DFT results

compound & case & functional & remark & result \\
\hline
wet-etch step in which aqueous HF$_{2}$⁻ and NH$_{4}$⁺ together break the Ti-O bond of the TiO$_{2}$ model Ti(OH)$_{3}$-OTi(OH)$_{3}$ & 3 more waters included explicitly, 1 mol dm⁻³ etchant with its components already associated, metal first takes up the new ligand & ωB97M-V/SMD//B3LYP-D4 & this method missed its lab check; the change with temperature is unreliable; the metal has fewer neighbors than in many solids, so may react far more easily than its film; the metal may hold too few waters; ωB97M-V's barriers on metals are below measured ones; forms with a further bridge, which can be much lower, were left out & Gibbs free energy barrier at 80 °C (largest rise from the reactants or any preceding minimum) 53.9 kJ/mol; log10 of the reaction rate per bond in 1/s from the Eyring equation at 80 °C with the preassociated etchant complex at 1 M 4.9 \\
aqueous cleavage of the Si-N bond of Si(OH)3-NH2 (a cluster model of silicon nitride) by NH2OH (by its O) & associative attack at 1 molar etchant, with 3 more water molecules included explicitly & ωB97M-V/SMD//B3LYP-D4 & this method missed its lab check; the change with temperature is unreliable; ωB97M-V's Si-N barriers are far below those from measured etch rates & Gibbs free energy barrier at 80 °C (largest rise from the reactants or any preceding minimum) 61.9 kJ/mol; log₁₀(k$_{TST}$/s⁻¹) per bond (80 °C, [etchant] = 1 M) 3.7 \\
the aqueous cleavage of the Si-Si bond of SiH-Si across the dimer of a nine-atom cage cut from Si(100) and capped with H (a cluster model of silicon) by HF2⁻ & 3 further explicit waters, etchant at 1 mol/L, associative path & ωB97M-V/SMD//B3LYP-D4 & this method missed its lab check; the change with temperature is unreliable & Gibbs free energy barrier at 80 °C (largest rise from the reactants or any preceding minimum) 82.4 kJ/mol; log₁₀(k$_{TST}$/s⁻¹) per bond (80 °C, [etchant] = 1 M) 0.7 \\
H$_{2}$O$_{2}$-induced oxidation in water of the Si–Sn linkage in a SiH$_{2}$(OH)–SnH$_{3}$ cluster representing SiGeSn & with 3 extra water molecules treated explicitly, 1 mol L⁻¹ etchant, oxidation via a multistep mechanism & ωB97M-V/SMD//B3LYP-D4 & this method missed its lab check; the change with temperature is unreliable; a lower path may exist & Gibbs free energy barrier at 80 °C (largest rise from the reactants or any preceding minimum) 93.3 kJ/mol; log₁₀(k$_{TST}$/s⁻¹) per bond (80 °C, [etchant] = 1 M) -0.9 \\
the aqueous cleavage of the In-N bond of In(OH)2(H2O)-NH2 (a cluster model of InN) by H3PO4 & 3 further explicit waters, etchant at 1 mol/L, a path on which the metal first binds the new group & ωB97M-V/SMD//B3LYP-D4 & this method missed its lab check; the change with temperature is unreliable; the metal has fewer neighbors than in many solids, so may react far more easily than its film; the metal may hold too few waters; ωB97M-V's barriers on metals are below measured ones & Gibbs free energy barrier at 80 °C (largest rise from the reactants or any preceding minimum) 63.3 kJ/mol; log₁₀(k$_{TST}$/s⁻¹) per bond (80 °C, [etchant] = 1 M) 3.5; Gibbs free energy barrier at 160 °C (largest rise from the reactants or any preceding minimum) 64.1 kJ/mol; log₁₀(k$_{TST}$/s⁻¹) per bond (160 °C, [etchant] = 1 M) 5.2 \\
aqueous Si-Ge scission with F⁻ as the etching species (SiH$_{2}$(GeH$_{3}$)-GeH$_{3}$ cluster for SiGe) & associative attack at 1 molar etchant, with 3 more water molecules included explicitly & ωB97M-V/SMD//B3LYP-D4 & this method missed its lab check; the change with temperature is unreliable; ωB97M-V's barriers for Ge and SiGe are far above those from measured etch rates & Gibbs free energy barrier at 80 °C (largest rise from the reactants or any preceding minimum) 87.8 kJ/mol; log₁₀(k$_{TST}$/s⁻¹) per bond (80 °C, [etchant] = 1 M) -0.1 \\
Si-N bond scission by aqueous H$_{2}$SO$_{4}$ in Si(OH)$_{3}$-N(SiH$_{3}$)$_{2}$ (a model cluster for Si3N4) & 3 additional explicit water molecules, 1 M preassociated etchant, associative pathway & ωB97M-V/SMD//B3LYP-D4 & this method missed its lab check; the change with temperature is unreliable; ωB97M-V's Si-N barriers are far below those from measured etch rates & Gibbs free energy barrier at 80 °C (largest rise from the reactants or any preceding minimum) 53.1 kJ/mol; log10 of the reaction rate per bond in 1/s from the Eyring equation at 80 °C with the preassociated etchant complex at 1 M 5.0; Gibbs free energy barrier at 160 °C (largest rise from the reactants or any preceding minimum) 69.4 kJ/mol; log10 of the reaction rate per bond in 1/s from the Eyring equation at 160 °C with the preassociated etchant complex at 1 M 4.6 \\
neutral hydrolysis of the Si-O bond in the silicon oxynitride cluster model SiF$_{3}$-OSi(NH$_{2}$)$_{3}$ in water & microsolvated by 3 additional waters, in pure water, associative channel & ωB97M-V/SMD//B3LYP-D4 & this method missed its lab check; the change with temperature is unreliable; a lower path may exist & Gibbs free energy barrier at 80 °C (largest rise from the reactants or any preceding minimum) 57.4 kJ/mol; log₁₀(k$_{TST}$/s⁻¹) per bond (pure H₂O, 80 °C) 4.4; Gibbs free energy barrier at 160 °C (largest rise from the reactants or any preceding minimum) 58.7 kJ/mol; log₁₀(k$_{TST}$/s⁻¹) per bond (pure H₂O, 160 °C) 5.9 \\
H$_{3}$PO$_{4}$-aided B-O hydrolysis step in the aqueous etching of borosilicate glass (cluster model B(OH)$_{2}$-OSi(OH)$_{3}$) & associative attack at 1 molar etchant, with 3 more water molecules included explicitly & ωB97M-V/SMD//B3LYP-D4 & this method missed its lab check; the change with temperature is unreliable & Gibbs free energy barrier at 80 °C (largest rise from the reactants or any preceding minimum) 68.2 kJ/mol; log₁₀(k$_{TST}$/s⁻¹) per bond (80 °C, [etchant] = 1 M) 2.8; Gibbs free energy barrier at 160 °C (largest rise from the reactants or any preceding minimum) 86.1 kJ/mol; log₁₀(k$_{TST}$/s⁻¹) per bond (160 °C, [etchant] = 1 M) 2.6 \\
aqueous oxidation of the Si-Sb bond of SiH2(OH)-SbH2 (a cluster model of antimony-doped silicon) by HO2⁻ & with 3 extra water molecules treated explicitly, 1 mol L⁻¹ etchant, oxidation via a multistep mechanism & ωB97M-V/SMD//B3LYP-D4 & this method missed its lab check; the change with temperature is unreliable & Gibbs free energy barrier at 80 °C (largest rise from the reactants or any preceding minimum) 33.3 kJ/mol; log₁₀(k$_{TST}$/s⁻¹) per bond (80 °C, [etchant] = 1 M) 7.9 \\
the aqueous cleavage of the Ti-N bond of Ti(NH2)3-NHTi(NH2)3 (a cluster model of a nitrogen-rich nitride of Ti) by water & 3 further explicit waters, in pure water, hydrolysis & ωB97M-V/SMD//B3LYP-D4 & this method missed its lab check; the change with temperature is unreliable; the metal has fewer neighbors than in many solids, so may react far more easily than its film; the metal may hold too few waters; ωB97M-V's barriers on metals are below measured ones; forms with a further bridge, which can be much lower, were left out & Gibbs free energy barrier at 80 °C (largest rise from the reactants or any preceding minimum) 33.3 kJ/mol; log₁₀(k$_{TST}$/s⁻¹) per bond (pure H₂O, 80 °C) 7.9; Gibbs free energy barrier at 160 °C (largest rise from the reactants or any preceding minimum) 34.0 kJ/mol; log₁₀(k$_{TST}$/s⁻¹) per bond (pure H₂O, 160 °C) 8.9 \\
wet-etch reaction in which aqueous NH$_{2}$O⁻ breaks the Si-Si bond of silicon modeled as a SiH$_{2}$(SiH$_{3}$)-SiH$_{3}$ cluster & associative attack at 1 molar etchant, with 3 more water molecules included explicitly & ωB97M-V/SMD//B3LYP-D4 & this method missed its lab check; the change with temperature is unreliable & Gibbs free energy barrier at 80 °C (largest rise from the reactants or any preceding minimum) 71.8 kJ/mol; log₁₀(k$_{TST}$/s⁻¹) per bond (80 °C, [etchant] = 1 M) 2.2 \\
acidic hydrolysis of the Si-Si bond of SiH$_{2}$(SiH$_{3}$)-SiH$_{3}$ (Si cluster model) by H$_{3}$O⁺(aq) & 3 additional explicit water molecules, 1 M etchant, direct pathway without adduct formation & ωB97M-V/SMD//B3LYP-D4 & this method missed its lab check; the change with temperature is unreliable; probably too high, as the hydronium must stay beside the bond & Gibbs free energy barrier at 80 °C (largest rise from the reactants or any preceding minimum) 188.8 kJ/mol; log₁₀(k$_{TST}$/s⁻¹) per bond (80 °C, [etchant] = 1 M) -15.1; Gibbs free energy barrier at 160 °C (largest rise from the reactants or any preceding minimum) 203.9 kJ/mol; log₁₀(k$_{TST}$/s⁻¹) per bond (160 °C, [etchant] = 1 M) -11.6 \\
Ga–N bond cleavage in Ga(OH)$_{2}$(H$_{2}$O)-NHGa(OH)$_{2}$(H$_{2}$O) (GaN cluster model) by two HF molecules in aqueous solution & 3 more waters included explicitly, 1 mol dm⁻³ etchant with its components already associated, metal first takes up the new ligand & ωB97M-V/SMD//B3LYP-D4 & this method missed its lab check; the change with temperature is unreliable; rough, as its top isn't a saddle; the metal has fewer neighbors than in many solids, so may react far more easily than its film; the metal may hold too few waters; ωB97M-V's barriers on metals are below measured ones; forms with a further bridge, which can be much lower, were left out & Gibbs free energy barrier at 80 °C (largest rise from the reactants or any preceding minimum) 69.5 kJ/mol; log10 of the reaction rate per bond in 1/s from the Eyring equation at 80 °C with the preassociated etchant complex at 1 M 2.6 \\
cleavage by aqueous H$_{3}$PO$_{4}$ of the Si–N bond of Si(NH$_{2}$)$_{2}$-NH in cyclic Si(NH$_{2}$)$_{2}$NH(SiH$_{2}$NH), a cluster model for silicon nitride & associative attack at 1 molar etchant, with 3 more water molecules included explicitly & ωB97M-V/SMD//B3LYP-D4 & this method missed its lab check; the change with temperature is unreliable; ωB97M-V's Si-N barriers are far below those from measured etch rates & Gibbs free energy barrier at 80 °C (largest rise from the reactants or any preceding minimum) 21.7 kJ/mol; log₁₀(k$_{TST}$/s⁻¹) per bond (80 °C, [etchant] = 1 M) 9.7; Gibbs free energy barrier at 160 °C (largest rise from the reactants or any preceding minimum) 38.3 kJ/mol; log₁₀(k$_{TST}$/s⁻¹) per bond (160 °C, [etchant] = 1 M) 8.3 \\
the aqueous cleavage of the Si-F bond of Si(OSiH3)3-F (a cluster model of fluorinated SiO2) by OH⁻ & 3 further explicit waters, etchant at 1 mol/L, associative path & ωB97M-V/SMD//B3LYP-D4 & this method missed its lab check; the change with temperature is unreliable; rough, as its top isn't a saddle & Gibbs free energy barrier at 80 °C (largest rise from the reactants or any preceding minimum) 54.2 kJ/mol; log₁₀(k$_{TST}$/s⁻¹) per bond (80 °C, [etchant] = 1 M) 4.8 \\
OH⁻ attack with Si–N bond breaking at the Si(OH)$_{2}$-NH site of a Si(OH)$_{2}$NH(SiH$_{2}$NH)$_{2}$ ring cluster representing silicon nitride in aqueous medium & associative attack at 1 molar etchant, with 3 more water molecules included explicitly & ωB97M-V/SMD//B3LYP-D4 & this method missed its lab check; the change with temperature is unreliable; ωB97M-V's Si-N barriers are far below those from measured etch rates & Gibbs free energy barrier at 80 °C (largest rise from the reactants or any preceding minimum) 65.6 kJ/mol; log₁₀(k$_{TST}$/s⁻¹) per bond (80 °C, [etchant] = 1 M) 3.2 \\
hydrolytic Si–Br scission in SiH$_{3}$-Br by H$_{3}$O⁺ under acidic aqueous conditions & associative attack at 1 molar etchant, with 3 more water molecules included explicitly & ωB97M-V/SMD//B3LYP-D4 & this method missed its lab check; the change with temperature is unreliable; rough, as its top isn't a saddle; probably too high, as the hydronium must stay beside the bond & Gibbs free energy barrier at 80 °C (largest rise from the reactants or any preceding minimum) 62.8 kJ/mol; log₁₀(k$_{TST}$/s⁻¹) per bond (80 °C, [etchant] = 1 M) 3.6; Gibbs free energy barrier at 160 °C (largest rise from the reactants or any preceding minimum) 77.3 kJ/mol; log₁₀(k$_{TST}$/s⁻¹) per bond (160 °C, [etchant] = 1 M) 3.6 \\
the aqueous oxidation of the Si-Si bond of Si(SiH3)F2-SiH3 (a cluster model of silicon) by H2O2 with HCl & 3 further explicit waters, etchant at 1 mol/L, its parts already together, multistep oxidation & ωB97M-V/SMD//B3LYP-D4 & this method missed its lab check; the change with temperature is unreliable & Gibbs free energy barrier at 80 °C (largest rise from the reactants or any preceding minimum) 87.1 kJ/mol; log10 of the reaction rate per bond in 1/s from the Eyring equation at 80 °C with the preassociated etchant complex at 1 M 0.0 \\
splitting of the Ge-Ge bond by HF under aqueous conditions in the GeHF$_{2}$-GeH$_{3}$ cluster representing germanium & associative attack at 1 molar etchant, with 3 more water molecules included explicitly & ωB97M-V/SMD//B3LYP-D4 & this method missed its lab check; the change with temperature is unreliable; the vibrations don't confirm a saddle; ωB97M-V's barriers for Ge and SiGe are far above those from measured etch rates & Gibbs free energy barrier at 80 °C (largest rise from the reactants or any preceding minimum) 170.1 kJ/mol; log₁₀(k$_{TST}$/s⁻¹) per bond (80 °C, [etchant] = 1 M) -12.3 \\
aqueous oxidation of the Si-Si bond of SiF-Si across the dimer of a nine-atom cage cut from Si(100) and capped with H (a cluster model of silicon) by peracetic acid & with 3 extra water molecules treated explicitly, 1 mol L⁻¹ etchant, oxidation via a multistep mechanism & ωB97M-V/SMD//B3LYP-D4 & this method missed its lab check; the change with temperature is unreliable & Gibbs free energy barrier at 80 °C (largest rise from the reactants or any preceding minimum) 81.1 kJ/mol; log₁₀(k$_{TST}$/s⁻¹) per bond (80 °C, [etchant] = 1 M) 0.9 \\
wet-chemical oxidation of the Si-H bond in a Si(SiH$_{3}$)$_{2}$(OH)-H cluster representing silicon by aqueous HO$_{2}$⁻ & with 3 extra water molecules treated explicitly, 1 mol L⁻¹ etchant, oxidation via a multistep mechanism & ωB97M-V/SMD//B3LYP-D4 & this method missed its lab check; the change with temperature is unreliable & Gibbs free energy barrier at 80 °C (largest rise from the reactants or any preceding minimum) 63.3 kJ/mol; log₁₀(k$_{TST}$/s⁻¹) per bond (80 °C, [etchant] = 1 M) 3.5 \\
OH⁻ attack on a SiH(GeH$_{3}$)$_{2}$-GeH$_{3}$ cluster representing SiGe with Si–Ge bond rupture in aqueous medium & associative attack at 1 molar etchant, with 3 more water molecules included explicitly & ωB97M-V/SMD//B3LYP-D4 & this method missed its lab check; the change with temperature is unreliable; ωB97M-V's barriers for Ge and SiGe are far above those from measured etch rates & Gibbs free energy barrier at 80 °C (largest rise from the reactants or any preceding minimum) 65.6 kJ/mol; log₁₀(k$_{TST}$/s⁻¹) per bond (80 °C, [etchant] = 1 M) 3.2 \\
aqueous cleavage of the In-O bond of In(OH)2(H2O)-OSi(OH)3 (a cluster model of a silicate of In) by acid hydrolysis with H3O⁺ & hydrolysis in 1 M etchant with 3 extra explicit solvent waters & ωB97M-V/SMD//B3LYP-D4 & this method missed its lab check; the change with temperature is unreliable; the metal has fewer neighbors than in many solids, so may react far more easily than its film; the metal may hold too few waters; ωB97M-V's barriers on metals are below measured ones; forms with a further bridge, which can be much lower, were left out & Gibbs free energy barrier at 80 °C (largest rise from the reactants or any preceding minimum) 43.3 kJ/mol; log₁₀(k$_{TST}$/s⁻¹) per bond (80 °C, [etchant] = 1 M) 6.5; Gibbs free energy barrier at 160 °C (largest rise from the reactants or any preceding minimum) 45.2 kJ/mol; log₁₀(k$_{TST}$/s⁻¹) per bond (160 °C, [etchant] = 1 M) 7.5 \\
Si-N bond scission by aqueous HF in Si(NH$_{2}$)$_{3}$-NHSiH$_{3}$ (a model cluster for Si3N4) & associative attack at 1 molar etchant, with 3 more water molecules included explicitly & ωB97M-V/SMD//B3LYP-D4 & this method missed its lab check; the change with temperature is unreliable; probably overstates the barrier, as another protonated group would leave first; ωB97M-V's Si-N barriers are far below those from measured etch rates & Gibbs free energy barrier at 80 °C (largest rise from the reactants or any preceding minimum) 62.5 kJ/mol; log₁₀(k$_{TST}$/s⁻¹) per bond (80 °C, [etchant] = 1 M) 3.6 \\
Br$_{2}$-induced oxidation in water of the In–As linkage in an InCl$_{2}$(H$_{2}$O)–AsH$_{2}$ cluster representing InAs & oxidation by a one-step mechanism, 1 mol dm⁻³ etchant, 3 explicit water molecules added & ωB97M-V/SMD//B3LYP-D4 & this method missed its lab check; the change with temperature is unreliable; rough, as its top isn't a saddle; the metal has fewer neighbors than in many solids, so may react far more easily than its film; the metal may hold too few waters; ωB97M-V's barriers on metals are below measured ones & Gibbs free energy barrier at 80 °C (largest rise from the reactants or any preceding minimum) 27.1 kJ/mol; log₁₀(k$_{TST}$/s⁻¹) per bond (80 °C, [etchant] = 1 M) 8.9 \\
aqueous cleavage of the Si-H bond of Si(OH)-H on an edge of a ten-atom cage cut from silicon and capped with H, as on a (100) face (a cluster model of silicon) by HF & associative attack at 1 molar etchant, with 3 more water molecules included explicitly & ωB97M-V/SMD//B3LYP-D4 & this method missed its lab check; the change with temperature is unreliable & Gibbs free energy barrier at 80 °C (largest rise from the reactants or any preceding minimum) 75.1 kJ/mol; log₁₀(k$_{TST}$/s⁻¹) per bond (80 °C, [etchant] = 1 M) 1.8 \\
acid hydrolysis of the Si–C bond in the low-k organosilicate cluster model Si(OSiH$_{3}$)$_{2}$(OH)-CH$_{3}$ by aqueous H$_{3}$O⁺ & 3 additional explicit water molecules, 1 M etchant, dissociative pathway & ωB97M-V/SMD//B3LYP-D4 & this method missed its lab check; the change with temperature is unreliable; probably too high, as the hydronium must stay beside the bond & Gibbs free energy barrier at 80 °C (largest rise from the reactants or any preceding minimum) 204.7 kJ/mol; log₁₀(k$_{TST}$/s⁻¹) per bond (80 °C, [etchant] = 1 M) -17.4; Gibbs free energy barrier at 160 °C (largest rise from the reactants or any preceding minimum) 220.5 kJ/mol; log₁₀(k$_{TST}$/s⁻¹) per bond (160 °C, [etchant] = 1 M) -13.6 \\
the aqueous cleavage of the Si-N bond of Si(OH)-NH at a corner of the cage Si4(NH)6, whose other corners bear H (a cluster model of silicon nitride) by water & 3 further explicit waters, in pure water, direct path with no adduct & ωB97M-V/SMD//B3LYP-D4 & this method missed its lab check; the change with temperature is unreliable; ωB97M-V's Si-N barriers are far below those from measured etch rates & Gibbs free energy barrier at 80 °C (largest rise from the reactants or any preceding minimum) 67.2 kJ/mol; log₁₀(k$_{TST}$/s⁻¹) per bond (pure H₂O, 80 °C) 2.9; Gibbs free energy barrier at 160 °C (largest rise from the reactants or any preceding minimum) 81.5 kJ/mol; log₁₀(k$_{TST}$/s⁻¹) per bond (pure H₂O, 160 °C) 3.1 \\
W-O hydrolysis step in acidic wet etching of WO$_{3}$ (modeled by the WO$_{2}$(OH)-OWO$_{2}$OH cluster) with aqueous H$_{3}$O⁺ & hydrolysis in 1 M etchant with 3 extra explicit solvent waters & ωB97M-V/SMD//B3LYP-D4 & this method missed its lab check; the change with temperature is unreliable; probably too high, as the hydronium must stay beside the bond; the metal has fewer neighbors than in many solids, so may react far more easily than its film; the metal may hold too few waters; ωB97M-V's barriers on metals are below measured ones; forms with a further bridge, which can be much lower, were left out & Gibbs free energy barrier at 80 °C (largest rise from the reactants or any preceding minimum) 59.9 kJ/mol; log₁₀(k$_{TST}$/s⁻¹) per bond (80 °C, [etchant] = 1 M) 4.0; Gibbs free energy barrier at 160 °C (largest rise from the reactants or any preceding minimum) 78.6 kJ/mol; log₁₀(k$_{TST}$/s⁻¹) per bond (160 °C, [etchant] = 1 M) 3.5 \\
wet-etch reaction in which aqueous H$_{2}$F$_{3}$⁻ breaks the Si-Si bond of silicon modeled as a SiH$_{2}$(SiH$_{3}$)-SiH$_{3}$ cluster & associative attack at 1 molar etchant, with 3 more water molecules included explicitly & ωB97M-V/SMD//B3LYP-D4 & this method missed its lab check; the change with temperature is unreliable & Gibbs free energy barrier at 80 °C (largest rise from the reactants or any preceding minimum) 109.7 kJ/mol; log₁₀(k$_{TST}$/s⁻¹) per bond (80 °C, [etchant] = 1 M) -3.4 \\
the aqueous cleavage of the Si-O bond of Si(OH)3-OSi(OH)3 (a cluster model of SiO2) by water (helped by HF) & 3 further explicit waters, etchant at 1 mol/L, associative path & ωB97M-V/SMD//B3LYP-D4 & this method missed its lab check; the change with temperature is unreliable & Gibbs free energy barrier at 80 °C (largest rise from the reactants or any preceding minimum) 104.4 kJ/mol; log₁₀(k$_{TST}$/s⁻¹) per bond (80 °C, [etchant] = 1 M) -2.6 \\